Task: estimate the DFT-LDA result for Mn solute at the Σ7(0001) twist GB in hcp Ru (replacing Ru, 0.75 solute atoms per nm²).
Answer: magnetic moment of the Mn solute 2.24 μB